Simulation summary

crystal  space group  method  remark  energy of mixing from GeTe and GeSe in the Fm-3m structure [meV/atom]
ordered GeTe0.25Se0.75  #221  HSE06  doubtful: it includes the strain energy of another functional's geometry  10.90
Ge4Te3Se  Pm-3m  HSE06  doubtful: it includes the strain energy of another functional's geometry  19.22